First-principles data

Calculations on AsCuLi2 (space group P63/mmc) with HSE06 yield a mass density of 4.23 g/cc and an energy above the convex hull of competing phases of -66 meV per atom.
With r2SCAN, we obtain for KPdBr3 (space group Pnma) a mass density of 4.62 g/cc, an energy above the convex hull of competing phases of 28 meV per atom, an E_coh of 2.83 eV per atom and a density of states at the Fermi level of 0.27 per eV per atom.
With PBE, we obtain for AgAsCsRh (space group P4/nmm) a mass density of 6.20 g/cc, an energy above the convex hull of competing phases of 42 meV per atom, an E_coh of 3.33 eV per atom and a density of states at the Fermi level of 0.36 per eV per atom.
With PBE, we obtain for FSSm (space group P4/nmm) a mass density of 6.37 g/cc and an energy above the convex hull of competing phases of -27 meV per atom. Measurements on FSSm (P4/nmm) find a density of 6.49 g/cm³ (tetragonal PbFCl type, X-ray density).
Calculations on FFeMn2O3 (space group Ima2) with r2SCAN+U+rVV10 yield a mass density of 4.68 g/cc and an energy above the convex hull of competing phases of 50 meV per atom.
With r2SCAN, we obtain for InNbSn4Th3 (space group Cmcm) a mass density of 9.51 g/cc, an E_coh of 4.92 eV per atom and a density of states at the Fermi level of 0.542 per eV per atom.
Calculations on BaCaMn2O6 (space group P-62c) with r2SCAN+U yield a mass density of 5.33 g/cc and an energy above the convex hull of competing phases of 54 meV per atom.
Calculations on Ca6MoO12W (space group R-3) with r2SCAN yield a mass density of 4.28 g/cc, an energy above the convex hull of competing phases of 1 meV per atom and an E_coh of 6.01 eV per atom.
Calculations on MnI2 (space group Pnnm) with r2SCAN+U yield a mass density of 4.93 g/cc and an energy above the convex hull of competing phases of 62 meV per atom. In the lab, MnI2 (P-3m1) shows a density of 5 g/cm³.
With PBE, we obtain for Al6CeCu3 (space group Amm2) a mass density of 4.78 g/cc, an energy above the convex hull of competing phases of 88 meV per atom, an E_coh of 3.80 eV per atom and a density of states at the Fermi level of 0.79 per eV per atom.
Calculations on CaLiSb (space group F-43m) with r2SCAN yield a mass density of 3.13 g/cc, an energy above the convex hull of competing phases of 114 meV per atom and an E_coh of 3.07 eV per atom.
With r2SCAN, we obtain for CNiTa2 (space group P63/mmc) a mass density of 13.55 g/cc, an energy above the convex hull of competing phases of 204 meV per atom, an E_coh of 7.43 eV per atom and a density of states at the Fermi level of 0.30 per eV per atom.
Calculations on AlW4 (space group I4/m) (spin polarisation off) with PBE yield a mass density of 15.94 g/cc, an E_coh of 7.40 eV per atom and a density of states at the Fermi level of 0.50 per eV per atom.
With r2SCAN, we obtain for RbAuCl4 (space group C2/c) a mass density of 3.94 g/cc, an energy above the convex hull of competing phases of -96 meV per atom and an E_coh of 2.70 eV per atom. Measurements on it find a density of 3.95 g/cm³.
With r2SCAN, we obtain for LaCuBiSb (space group P4/nmm) a mass density of 8.52 g/cc, an energy above the convex hull of competing phases of 82 meV per atom, an E_coh of 3.85 eV per atom and a density of states at the Fermi level of 0.38 per eV per atom.
Calculations on åkermanite-type Ba2CoGe2O7 with r2SCAN yield a mass density of 5.02 g/cc, an energy above the convex hull of competing phases of 3 meV per atom and an E_coh of 5.32 eV per atom.